First-principles data

YSnVS5 (P21/m); r2SCAN+rVV10; crystallographic density Dx: 4.17 g/cm³; energy above the convex hull of competing phases: 48 meV per atom; cohesive energy: 4.81 eV atom⁻¹; D(EF): 0.08 per eV per atom